When CrN (P63/mmc) (-2% uniaxial strain along [1-100]) is calculated with LDA, the density of states N(E) averaged over approximately EF ± 0.2 eV is 0.682 states/eV per atom.
We ran r2SCAN on Ru3Al2Si (Cmmm, #65) (+4.5% equibiaxial strain in (100), other strain components zero) and found that its density of states N(E) averaged over approximately EF ± 0.2 eV is 0.619 states/eV per atom, its strain energy per atom is 81.23 meV atom⁻¹ and its direction-averaged in-plane stress σip (positive for tension) is 20.20 GPa.
We ran r2SCAN on MgAu2Ga (Fm-3m, #225) and found that its density of states N(E) averaged over approximately EF ± 0.2 eV is 0.266 states/eV per atom and its mean Fermi velocity ⟨vF⟩ is 11.98 10⁵ m/s.
We ran AM05 on TiCo7 (P-6m2, #187) (remark: doubtful) and found that its density of states N(E) averaged over approximately EF ± 0.2 eV is 1.125 states/eV per atom, its near-EF spin polarization is -60.53 % and its highest spin moment of any atom is 1.506 μ_B.
We ran r2SCAN on CrNb2CN2 (I4/mmm, #139) and found that its density of states N(E) averaged over approximately EF ± 0.2 eV is 0.386 states/eV per atom, its near-EF spin polarization is 22.19 % and its highest spin moment of any atom is 2.607 μ_B.
We ran HSE06 on Nb2MnFeIr2Al2 (P-4m2, #115) and found that its density of states N(E) averaged over approximately EF ± 0.2 eV is 0.124 states/eV per atom, its near-EF spin polarization is 84.25 % and its highest spin moment of any atom is 1.905 μ_B.
We ran HISS on Mn4FePtNi4 (P4mm, #99) (biaxially strained by +1.6% in the (001) plane) and found that its density of states N(E) averaged over approximately EF ± 0.2 eV is 0.192 states/eV per atom, its near-EF spin polarization is 22.92 %, its highest spin moment of any atom is 4.197 μ_B, its strain energy per atom is 2.341 meV atom⁻¹ and its direction-averaged in-plane stress σip (positive for tension) is 1.686 GPa.
We ran HSE12s on MgAg5Al4 (P4/mmm) (on the lattice of MgPd5Al4) and found that its density of states N(E) averaged over approximately EF ± 0.2 eV is 0.167 states/eV per atom.
We ran MVS on Ti4N5 (I4/m) and found that its density of states N(E) averaged over approximately EF ± 0.2 eV is 0.229 states/eV per atom.
When LiMgCoPb (F-43m, #216) (fixed LiMgPtPb cell) is calculated with AM05, the density of states N(E) averaged over approximately EF ± 0.2 eV is 0.797 states/eV per atom, the mean Fermi velocity ⟨vF⟩ is 3.821 10⁵ m/s, the near-EF spin polarization is -36.19 % and the highest spin moment of any atom is 0.623 μ_B.
When MnCoB2 (Pmc21, #26) is calculated with mBEEF, the density of states N(E) averaged over approximately EF ± 0.2 eV is 0.361 states/eV per atom, the near-EF spin polarization is -54.52 % and the highest spin moment of any atom is 2.216 μ_B.
We ran HSE06 on Zr2MoSiC4 (P3m1, #156) and found that its density of states N(E) averaged over approximately EF ± 0.2 eV is 0.254 states/eV per atom.
We ran r2SCAN on InTe2 (P-3m1, #164) and found that its density of states N(E) averaged over approximately EF ± 0.2 eV is 0.568 states/eV per atom and its mean Fermi velocity ⟨vF⟩ is 7.303 10⁵ m/s.
We ran AM05 on HfTa2N (P4/nmm, #129) and found that its density of states N(E) averaged over approximately EF ± 0.2 eV is 0.642 states/eV per atom.
We ran optB86b-vdW on Pt2NiSn (P4/mmm, #123) and found that its density of states N(E) averaged over approximately EF ± 0.2 eV is 0.408 states/eV per atom and its mean Fermi velocity ⟨vF⟩ is 2.283 10⁵ m/s.
We ran rev-vdW-DF2 on MoTaS4 (P-6m2, #187) (-1.5% uniaxial strain parallel to [0001]) and found that its density of states N(E) averaged over approximately EF ± 0.2 eV is 0.411 states/eV per atom.
We ran r2SCAN on RhNiAgIn3 (Amm2) (+2% biaxial strain in the (001) plane) and found that its density of states N(E) averaged over approximately EF ± 0.2 eV is 0.417 states/eV per atom and its direction-averaged in-plane stress σip (positive for tension) is 3.403 GPa.
We ran HSE12s on Au3Ni5 (I-4m2, #119) (remark: doubtful: the cell isn't fully relaxed) and found that its density of states N(E) averaged over approximately EF ± 0.2 eV is 0.294 states/eV per atom, its near-EF spin polarization is -13.86 % and its highest spin moment of any atom is 1.027 μ_B.
We ran LDA on CoCuO4 (Cmmm, #65) (fixed IrCuO4 cell) and found that its density of states N(E) averaged over approximately EF ± 0.2 eV is 0.846 states/eV per atom, its near-EF spin polarization is -20.94 % and its highest spin moment of any atom is 0.959 μ_B.
We ran WC on Hf4CN3 (Cmmm, #65) and found that its density of states N(E) averaged over approximately EF ± 0.2 eV is 0.268 states/eV per atom.
When YV2Ru3 (P4/mmm) (at 9 GPa) is calculated with LDA, the density of states N(E) averaged over approximately EF ± 0.2 eV is 0.868 states/eV per atom.
When Ni8Cd (I4/mmm, #139) is calculated with WC, the density of states N(E) averaged over approximately EF ± 0.2 eV is 1.736 states/eV per atom, the near-EF spin polarization is -74.62 % and the highest spin moment of any atom is 0.559 μ_B.
We ran PBEsol on Ta2B (ditantalum boride) (I4/mcm, #140) (+1.5% uniaxial strain parallel to [100]) and found that its density of states N(E) averaged over approximately EF ± 0.2 eV is 0.477 states/eV per atom, its strain energy per atom is 4.294 meV atom⁻¹ and its uniaxial stress (+ tensile, − compressive) is 6.643 GPa.
When SnIn2GeP4 (Fmm2, #42) (biaxially strained by +3% in the (001) plane) is calculated with HSE06, the density of states N(E) averaged over approximately EF ± 0.2 eV is 0.064 states/eV per atom.